Si2H6 adsorbed on Mo(110) precovered with 4.5 N(CH3)2 per nm², 1.12 nm² cell
functional: rev-vdW-DF2
remark: it may split as it lands
longest Si-H bond length in the adsorbate: 1.50 Å
Si–Si bond distance in the adsorbate: 2.35 Å

SiH3N(CH3)2 adsorbed on Ru/Si-terminated CsCl-type RuSi(110)
functional: rev-vdW-DF2
longest Si-H bond length in the adsorbate: 1.81 Å

SiH3N(C(CH3)(NCH3))(CH3) adsorbed on Sc/Si-terminated ScSi(010) (axes c < a < b)
functional: rev-vdW-DF2
longest Si-H bond length in the adsorbate: 1.69 Å

SiH₃CH₃ adsorbed on the Co/Si-terminated CoSi(100) surface
functional: rev-vdW-DF2
longest Si-H bond length in the adsorbate: 1.79 Å

SiH₃N(CH₃)₂* on the Ni-terminated δ-Ni₂Si(100) surface (axes b < a < c)
functional: rev-vdW-DF2
remark: some starts fell apart, so it may be short-lived
longest Si-H bond length in the adsorbate: 1.76 Å

SiH₂N(CH₃)₂(ads) on the mixed Si–Ti termination of C54-TiSi₂(131) (unit cell edges a < b < c)
functional: rev-vdW-DF2
longest Si-H bond length in the adsorbate: 1.67 Å

SiH₃Cl adsorbed on Si-terminated IrSi(011) (axes b < a < c)
functional: rev-vdW-DF2
remark: some starts fell apart, so it may be short-lived
longest Si-H bond length in the adsorbate: 1.49 Å
Si–Cl bond distance in the adsorbate: 2.11 Å

SiH₃SiH₂* on Ir(111) at an acac precoverage of 1.9 nm⁻², 1.61 nm² cell, acac: acetylacetonate
functional: rev-vdW-DF2
remark: an adsorbed state may be short-lived; only a state on top of the layer, and a chemisorbed one may have been missed
longest Si-H bond length in the adsorbate: 1.50 Å
Si–Si bond distance in the adsorbate: 2.34 Å